| compound | space group | functional | bulk modulus [GPa] |
|---|---|---|---|
| YCuP2 | P4/nmm | GGA-PBE | 105 |